First-principles data

| formula | symmetry | case | theory | remark | total spin moment m_s of the cell [μ_B] | largest on-site spin moment [μ_B] |
|---|---|---|---|---|---|---|
| Cs2Te3 | Immm, orthorhombic | neutral point defect V_Te (4-fold site), 35-atom cell | mTASK | doubtful: the moment doesn't fit the electron count, so bands are partly filled on this k-mesh | 1.136 | 0.068 |